{"compound": "PdAuAg", "space_group": "C2", "system": "(100) surface, 4.6 Å film", "method": "HSE", "remark": "doubtful", "work function Φ [eV]": 5.02}
{"compound": "SeTeW", "space_group": "Pmmn", "system": "bismuth-on-selenium substitution (BiSe), 1 in 8", "method": "DFT-LDA", "remark": "doubtful: it includes the strain energy of another functional's geometry", "energy of substitution [eV]": 2.30}
{"compound": "c-zirconium(IV) nitride", "system": "copper-on-zirconium substitution (CuZr), 4.17% Cu", "method": "HSE", "theoretical max. energy gap near EF [eV]": 0.822, "theoretical E_gap (HOMO-LUMO) [eV]": 0.000, "experiment": "undoped Zr3N4 (cubic (c-Zr3N4), I-43d): band gap = 1.6 eV"}
{"compound": "Be₂N₃P", "space_group": "Cmc2₁", "system": "arsenic-on-phosphorus substitution (AsP), 1 in 6", "method": "HSE03", "theoretical max. energy gap near EF [eV]": 5.838, "theoretical E_gap (HOMO-LUMO) [eV]": 5.838}